[r2SCANh] Sc3Zr4N8 in C2/m: net magnetization = 0.00 Bohr magnetons per atom